{"compound": "fluorinated (-111) surface of monoclinic HfO2 with 18.3 F atoms per nm²", "system": "ligand transfer F* + AlCl(CH3)2 → CH3* + AlFCl(CH3), which hands CH3 to a top Hf atom (originally bonded to 5 F and 3 O; already with 1 CH3 in place of as many F), surface unit cell of 1.31 nm²", "method": "RPBE//r2SCAN+rVV10", "remark": "r2SCAN+rVV10 missed its lab check on barriers; a higher saddle may lie on the way; a lower path may exist; a surface atom is also pulled from its site; the barrier may be largely the molecule's release from another site; the starting surface has a lower form; the surface is metastable, as it has a lower form", "activation barrier (from the adsorbed state) [eV]": 0.46, "transition-state energy (relative to the separated reactants) [eV]": 0.43, "reverse barrier (from the adsorbed products) [eV]": 1.44}